- nitrogen(III) fluoride (NF3) (P63, #173), (20-21)-oriented surface: r2SCAN+rVV10 surface energy γ 0.08 J m-2
- NbZn2Ga (P42/mmc, #131), (112)-oriented surface: r2SCAN meta-GGA surface energy γ 1.75 J m-2
- Cd3SiAs6 (Pnn2, #34), (101)-oriented surface: r2SCAN+rVV10 (remark: may be polar) surface energy γ 0.61 J m-2
- CaLaAgS3 (Pnma, #62), (101)-oriented surface: r2SCAN meta-GGA surface energy γ 0.58 J m-2
- Cs2GeH3 (P3m1, #156), (01-13)-oriented surface: r2SCAN meta-GGA surface energy γ 0.09 J m-2
- NaAgIn2Se4 (P2/c), (111) surface: r2SCAN+rVV10 surface energy γ 0.49 J m-2
- In3AsTe3 (Cm, #8), (001)-oriented surface: r2SCAN+rVV10 (remark: may be polar) surface energy γ 0.50 J m-2
- NdBO3 (Pnma), (210) surface: r2SCAN meta-GGA surface energy γ 0.95 J m-2
- ordered In0.4Al0.6Sb (I-4m2, #119), (001)-oriented surface: r2SCAN+rVV10 surface energy γ 0.78 J m-2
- PaTa2B3O12 (P-1, #2), (120)-oriented surface: r2SCAN meta-GGA surface energy γ 0.69 J m-2
- La6Ni6P16S (R3m), (13-41) surface, no spin: r2SCAN meta-GGA surface energy γ 1.12 J m-2
- Mg2Ga (Pnma, #62), (100)-oriented surface: r2SCAN meta-GGA surface energy γ 0.74 J m-2
- dimagnesium silicate (Mg2SiO4) (P-3m1, #164), (02-21)-oriented surface: r2SCAN meta-GGA (remark: may be polar) surface energy γ 1.63 J m-2
- Mg4SiN4 (Cmcm, #63), (111)-oriented surface: r2SCAN meta-GGA surface energy γ 1.36 J m-2
- Hf2BeC2 (R3m, #160), (01-18)-oriented surface: r2SCAN meta-GGA surface energy γ 2.51 J m-2
- SrAcGaTiO6 (P42/mmc, #131), (210)-oriented surface: r2SCAN meta-GGA surface energy γ 1.44 J m-2